We ran rSCAN on Sr2CsAsI2 [P-6m2, no. 187] and found that its average volume per atom is 41.3 Å3/atom.
We ran DFT-PBEsol on ordered Si2.5Ge0.5N4 [Pm, no. 6] (uniaxially strained by -1.5% along [100]) and found that its total energy per atom referenced to zero strain is 2.333 meV/atom and its applied uniaxial stress (σ > 0 for tension) is -4.061 GPa.
When Al6P5As [Cm] is calculated with PET-OMAD-S (machine-learned potential), the modulus of rigidity (Hill average) is 41.49 GPa, the Hill Young's modulus EH is 106.1 GPa, the Poisson's ratio (Hill) is 0.279, the Vickers hardness (empirical model) is 6.266 GPa, the polycrystalline longitudinal elastic wave velocity vl is 7.212 km s⁻¹ and the vt (polycrystal) is 3.995 km s⁻¹.
When CoTiLa2S6 [Fm-3m, no. 225] is calculated with DFT-PBEsol, the net spin moment is 0.08 μB per atom.
When WTi2Ta3N6 [P3, no. 143] (+1.2% equibiaxial strain in (0001)) is calculated with DFT (LDA), the electronic DOS in a window of about ±0.4 eV centered on the Fermi energy is 0.130 states/eV per atom, the total energy per atom referenced to zero strain is 6.956 meV/atom and the average in-plane stress (tensile positive) is 8.510 GPa.
We ran DFT-PBE on MnP-type platinum monogermanide [Pnma, no. 62] (uniaxially strained by -1% along [010]) and found that its electronic DOS in a window of about ±0.2 eV centered on the Fermi energy is 0.260 states/eV per atom, its total energy per atom referenced to zero strain is 0.603 meV/atom and its applied uniaxial stress (σ > 0 for tension) is -1.088 GPa.
We ran DFT-PBE on ordered Mg0.5Zn1.5CuO3 [R3, no. 146] and found that its ΔEf is -1.26 eV atom⁻¹.
We ran DFT-PBEsol on Hf2PbBaO6 [Pmm2, no. 25] (+2.4% [001] uniaxial strain, lateral dimensions fixed) and found that its ⟨dNN⟩ is 2.178 Å, its minimum first-shell distance around Ba is 2.851 Å and its d_max from Ba to its first coordination shell is 3.123 Å.
When Zr2SnSrO6 [P4/mmm, no. 123] is calculated with DFT-PBEsol, the ΔEf is -2.89 eV atom⁻¹.
We ran DFT-PBE on Ti2NbW3Al10 [P4mm] (+3% biaxial strain in the (110) plane, other dimensions held) and found that its electronic DOS in a window of about ±0.4 eV centered on the Fermi energy is 0.518 states/eV per atom.
We ran DFT-PBE on Co2Fe2HfY [Imm2, no. 44] and found that its electronic DOS in a window of about ±0.2 eV centered on the Fermi energy is 0.896 states/eV per atom, its spin polarisation in the vicinity of the Fermi level is -39.35 % and its maximum atom-resolved spin moment is 2.044 μ_B.
We ran r²SCAN+rVV10 on ordered CsPbCl1.5I1.5 [P-4m2, no. 115] (remark: without LO-TO splitting) and found that its highest phonon wavenumber at q = 0 (without LO–TO splitting) is 219 cm⁻¹.
We ran rigid-ion Morse (force field) on SnTiMg2O6 [R3, no. 146] and found that its average volume per atom is 11.0 Å3/atom.
When SnZnHf4 [C2/m, no. 12] (+3% equibiaxial strain in (001)) is calculated with DFT-PBEsol, the electronic DOS in a window of about ±0.2 eV centered on the Fermi energy is 0.457 states/eV per atom, the total energy per atom referenced to zero strain is 18.68 meV/atom and the average in-plane stress (tensile positive) is 5.083 GPa.
When Ga2AgAu [Fm-3m, no. 225] is calculated with MACE-MPA-0 (machine-learned potential), the lowest optical phonon frequency at Γ (imaginary shown as negative) is 55.11 cm⁻¹.
When Ge2ZrSnO6 [Amm2, no. 38] is calculated with DFT-PBEsol, the calculated E_gap is 1.52 eV.
We ran SevenNet-0 (machine-learned potential) on InGaAl2N4 [Pm] (+0.75% biaxial strain in the (010) plane) and found that its total energy per atom referenced to zero strain is 1.424 meV/atom and its average in-plane stress (tensile positive) is 2.478 GPa.
When SnHfCs4Cl12 [R-3m, no. 166] is calculated with HSE06@PBE, the calculated min. direct gap is 4.347 eV.
We ran PBE+D3(BJ) on LiBiI4 [C2/m] (remark: doubtful) and found that its reciprocal of the direction-averaged inverse hole effective mass is 2.596 mₑ.
When a 2D sheet of SnTiSe4 is calculated with PBE+SOC, the E_vac − EF is 5.88 eV.
We ran PET-MAD-S 1.6 (machine-learned potential) on GeScInSe4 [I-4m2, no. 119] (+3% equibiaxial strain in (001)) and found that its average volume per atom is 25.4 Å3/atom.
When Ga2Al3BN6 [Cm] is calculated with SevenNet-0 (machine-learned potential), the ΔEf is -0.97 eV atom⁻¹.
When Al2GaN3 [Cm, no. 8] (-1.5% equibiaxial strain in (010)) is calculated with DFT (LDA), the reciprocal of the direction-averaged inverse hole effective mass is 0.650 mₑ.
We ran LAK on ZrNbP [Pnma, no. 62] and found that its calculated E_gap is 0.00 eV.